DFT results

Compound  Symmetry  Case  Method  Remark  Result
ScAl2N3  P3m1  neutral Sc-on-Al antisite (site 3 of 4), 48-atom cell, from the pure elements  SevenNet-0 (machine-learned potential)  -  formation energy E$_f$ -0.27 eV
ScAlO3  -  (010) film, about 8 Å thick (on the ordered crystal's own axes), with In for the outermost Sc  GGA-PBEsol  -  theoretical band-gap energy 1.58 eV
MgAg$_2$TeSe$_4$  Imma  (110) surface, 11.1 Å thick  GGA-PBEsol  -  surface energy σ 0.33 J/m²
BaZnAlSi$_2$  I$\bar{4}$m2  -  GGA-PBEsol  without LO-TO splitting  top zone-centre optical mode 328 cm^-1
AuInSe$_2$  Fmm2  -  HSE  -  ρ$_{calc}$ 6.568 g/cm³; mean nearest-neighbor separation 2.480 Å; mean interatomic distance between selenium and its 3 nearest neighbouring atoms 2.575 Å
Y4PSe2S  P2/m  Br substituting for S, 1 in 4  BEEF-vdW  -  energy of substitution 2.26 eV
cubic BaZrO$_3$  -  Hf$_\text{Ba}$ defect, sublattice concentration 1/8  LDA  doubtful: the moment doesn't fit the electron count, so bands are partly filled on this k-mesh  total magnetic moment per cell 1.004 μ_B; largest local magnetic moment (spin contribution) 0.487 μ_B
tetragonal Pt$_2$Si  -  Co$_\text{Pt}$ defect, sublattice concentration 1/16  MS0  doubtful: the cell's symmetry or starting geometry may have kept it from a lower structure  average DOS within approximately ±0.4 eV of the Fermi level 0.414 states/eV per atom